Computed values

With HSE12, we obtain for rhombohedral PdNiF6 in No. 148 a calculated VBM–CBM gap of 3.75 eV.

With PBEsol, we obtain for rhombohedral SrCaRhGa in No. 160 a calculated VBM–CBM gap of 0.00 eV.

Calculations on the (001) face of monoclinic Mg8Rh2Au in No. 12 (12.4 Å film) with HSE06 yield a calculated VBM–CBM gap of 0.00 eV.

With PBEsol, we obtain for the (001) face of orthorhombic NbVSi in No. 62 (11.8 Å film) a calculated VBM–CBM gap of 0.00 eV.

Calculations on TlCrOsO6 in P312 with PBEsol+U yield a calculated VBM–CBM gap of 0.00 eV.

Calculations on the (001) face of monoclinic Sr2CuP2O8 in No. 12 (12.6 Å film) with r²SCAN+D3(BJ)-ATM (remark: not the ground state) yield a calculated VBM–CBM gap of 1.41 eV.

With HSE06, we obtain for monoclinic La4GaSb in No. 15 a calculated VBM–CBM gap of 0.00 eV.

With HISS, we obtain for the (100) face of tetragonal Ni3GeSe4 in No. 121 (10.7 Å film) a calculated VBM–CBM gap of 0.00 eV.

Calculations on a (10-10)-cut slab of Zr3Mn3Ge2Si (about 11 Å thick (on the ordered crystal's own axes), with Pb for the outermost Ge) with HSE06 yield a calculated VBM–CBM gap of 0.00 eV.

With PBEsol, we obtain for the (11-20) surface of MgLaNi2Ga2 in P-3m1 (8.4 Å film) a calculated VBM–CBM gap of 0.00 eV.

Calculations on the (100) face of tetragonal LaIrPtSi2 in No. 129 (4.2 Å film) with mBEEF yield a calculated VBM–CBM gap of 0.00 eV.

Calculations on the (100) face of orthorhombic Pd4Ge in No. 65 (4.0 Å film) with HSE06 yield a calculated VBM–CBM gap of 0.00 eV.

With r²SCAN, we obtain for tetragonal MgY2Cu2 in No. 127 a calculated VBM–CBM gap of 0.00 eV.

With HISS, we obtain for tetragonal Ti3MoCo2 in No. 123 a calculated VBM–CBM gap of 0.00 eV.

Calculations on tetragonal TiIrO4 in No. 109 with HSE06 yield a calculated VBM–CBM gap of 0.00 eV.

Calculations on Nb4NiPdS8 in P-1 with LDA yield a calculated VBM–CBM gap of 0.00 eV.